formula  symmetry  theory  remark  mixing energy relative to WRuNi₂ and MoRuNi₂ in the P4/mmm structure [meV per atom]
MoW₂Ru₃Ni₆  C2/m, monoclinic  BLYP  doubtful: it includes the strain energy of another functional's geometry  -0.783